Q: What does r²SCAN+rVV10 give for monoclinic GeRu2O7 [No. 15]?
A: The mass density is 6.38 g/cc, the E_compound − E_competing phases is 15 meV per atom and the atomization energy per atom is 5.05 eV per atom.

Task: estimate the r²SCAN+rVV10 result for monoclinic SiTe3 [No. 9].
Answer: mass density 4.97 g/cc, E_compound − E_competing phases 14 meV per atom and atomization energy per atom 3.13 eV per atom

Task: estimate the r2SCAN meta-GGA result for hexagonal FeMgC2 [No. 194].
Answer: mass density 4.20 g/cc, atomization energy per atom 5.13 eV per atom and electronic density of states at the Fermi level N(E_F) 0.317 per eV per atom

Task: estimate the r²SCAN+rVV10 result for tetragonal AlScP [No. 129].
Answer: mass density 3.18 g/cc, E_compound − E_competing phases 37 meV per atom, atomization energy per atom 4.94 eV per atom and electronic density of states at the Fermi level N(E_F) 0.20 per eV per atom

Q: What does r²SCAN+rVV10 give for monoclinic Au3Sc2P4 [No. 8]?
A: The mass density is 7.10 g/cc, the E_compound − E_competing phases is 108 meV per atom, the atomization energy per atom is 4.49 eV per atom and the electronic density of states at the Fermi level N(E_F) is 0.13 per eV per atom.

Task: estimate the r2SCAN meta-GGA result for GeRuO4 [P21212].
Answer: mass density 6.70 g/cc, E_compound − E_competing phases 78 meV per atom and atomization energy per atom 5.02 eV per atom

Task: estimate the r²SCAN+U result for W4B6O15 [R3].
Answer: mass density 5.83 g/cc and E_compound − E_competing phases 84 meV per atom

Q: What does r²SCAN+rVV10 give for triclinic VPtSbS6 [No. 2]?
A: The mass density is 5.04 g/cc, the E_compound − E_competing phases is 42 meV per atom and the atomization energy per atom is 4.14 eV per atom.

Task: estimate the r2SCAN meta-GGA result for hexagonal Cr2Ti4C5As [No. 194].
Answer: mass density 5.53 g/cc, E_compound − E_competing phases 12 meV per atom, atomization energy per atom 6.26 eV per atom and electronic density of states at the Fermi level N(E_F) 0.17 per eV per atom

Task: estimate the r²SCAN+rVV10 result for monoclinic WSc2MgTe6 [No. 11].
Answer: mass density 6.32 g/cc, E_compound − E_competing phases 148 meV per atom, atomization energy per atom 4.18 eV per atom and electronic density of states at the Fermi level N(E_F) 0.10 per eV per atom

Task: estimate the r²SCAN+rVV10 result for orthorhombic RuZrP2 [No. 60].
Answer: mass density 6.61 g/cc, E_compound − E_competing phases 124 meV per atom, atomization energy per atom 5.94 eV per atom and electronic density of states at the Fermi level N(E_F) 0.19 per eV per atom

Task: estimate the r²SCAN+rVV10 result for monoclinic NbTi3P5 [No. 12].
Answer: mass density 4.29 g/cc, E_compound − E_competing phases 206 meV per atom, atomization energy per atom 5.31 eV per atom and electronic density of states at the Fermi level N(E_F) 0.59 per eV per atom

Task: estimate the r2SCAN meta-GGA result for MgB2C3 [C2/c].
Answer: mass density 2.34 g/cc and atomization energy per atom 6.28 eV per atom

Q: What does r²SCAN+U give for Cu3PdO4 [Fmmm]?
A: The mass density is 6.67 g/cc.

Task: estimate the r2SCAN meta-GGA result for rhombohedral CrLiO3 [No. 161].
Answer: mass density 3.89 g/cc, E_compound − E_competing phases 186 meV per atom, atomization energy per atom 4.69 eV per atom and electronic density of states at the Fermi level N(E_F) 0.17 per eV per atom

Task: estimate the r²SCAN+U result for rhombohedral MoNiCa2O6 [No. 146].
Answer: mass density 4.44 g/cc and E_compound − E_competing phases 103 meV per atom

Q: What does r2SCAN meta-GGA give for triclinic GeMoO4 [No. 2]?
A: The mass density is 6.34 g/cc, the E_compound − E_competing phases is 22 meV per atom and the atomization energy per atom is 5.42 eV per atom.

Q: What does r2SCAN meta-GGA give for triclinic Ta4HfLu7Li4O23N [No. 1]?
A: The mass density is 8.31 g/cc, the E_compound − E_competing phases is 29 meV per atom and the atomization energy per atom is 6.94 eV per atom.

Task: estimate the r²SCAN+rVV10 result for Ti2MoAs5 [C2/m].
Answer: mass density 6.66 g/cc, E_compound − E_competing phases 67 meV per atom, atomization energy per atom 4.50 eV per atom and electronic density of states at the Fermi level N(E_F) 0.13 per eV per atom

Q: What does r2SCAN meta-GGA give for orthorhombic Hf2GeO2 [No. 74] (non-spin-polarized)?
A: The mass density is 9.64 g/cc, the atomization energy per atom is 6.96 eV per atom and the electronic density of states at the Fermi level N(E_F) is 0.172 per eV per atom.

Q: What does r²SCAN+rVV10 give for triclinic TaSnGaS5 [No. 2]?
A: The mass density is 4.91 g/cc, the E_compound − E_competing phases is 49 meV per atom, the atomization energy per atom is 4.61 eV per atom and the electronic density of states at the Fermi level N(E_F) is 0.27 per eV per atom.

Q: What does r²SCAN+U give for monoclinic NiYBaO4 [No. 12]?
A: The mass density is 6.19 g/cc and the E_compound − E_competing phases is 20 meV per atom.

Task: estimate the r²SCAN+rVV10 result for rhombohedral GaInSeS [No. 160].
Answer: mass density 4.84 g/cc, E_compound − E_competing phases 40 meV per atom and atomization energy per atom 3.54 eV per atom

Q: What does r²SCAN+rVV10 give for Ga2AlSbSe3 [Cm]?
A: The mass density is 4.88 g/cc, the E_compound − E_competing phases is 96 meV per atom and the atomization energy per atom is 3.54 eV per atom.

Task: estimate the r2SCAN meta-GGA result for monoclinic IrY2O5 [No. 12].
Answer: mass density 7.03 g/cc, E_compound − E_competing phases 74 meV per atom and atomization energy per atom 6.42 eV per atom

Task: estimate the r2SCAN meta-GGA result for orthorhombic GaCoMn2 [No. 63].
Answer: mass density 7.58 g/cc, E_compound − E_competing phases -48 meV per atom, atomization energy per atom 3.78 eV per atom and electronic density of states at the Fermi level N(E_F) 0.40 per eV per atom

Q: What does r2SCAN meta-GGA give for monoclinic Zr2MnSe4 [No. 12]?
A: The mass density is 5.89 g/cc, the E_compound − E_competing phases is 11 meV per atom, the atomization energy per atom is 4.92 eV per atom and the electronic density of states at the Fermi level N(E_F) is 0.30 per eV per atom.

Q: What does r2SCAN meta-GGA give for tetragonal Mg4Si [No. 129]?
A: The mass density is 1.90 g/cc, the E_compound − E_competing phases is 26 meV per atom, the atomization energy per atom is 2.40 eV per atom and the electronic density of states at the Fermi level N(E_F) is 0.20 per eV per atom.

Task: estimate the r²SCAN+rVV10 result for monoclinic Mn7As3 [No. 5].
Answer: mass density 6.16 g/cc, E_compound − E_competing phases 176 meV per atom, atomization energy per atom 3.51 eV per atom and electronic density of states at the Fermi level N(E_F) 0.49 per eV per atom

Q: What does r2SCAN meta-GGA give for orthorhombic B2CO [No. 38]?
A: The mass density is 2.84 g/cc, the E_compound − E_competing phases is 138 meV per atom and the atomization energy per atom is 6.70 eV per atom.

Q: What does DFT (PBEsol) give for tetragonal FeYGeH [No. 129]?
A: The mass density is 6.60 g/cc, the E_compound − E_competing phases is -34 meV per atom and the electronic density of states at the Fermi level N(E_F) is 0.21 per eV per atom.

Task: estimate the r2SCAN meta-GGA result for hexagonal SnTi2 [No. 194].
Answer: mass density 6.52 g/cc, E_compound − E_competing phases 14 meV per atom, atomization energy per atom 4.58 eV per atom and electronic density of states at the Fermi level N(E_F) 0.26 per eV per atom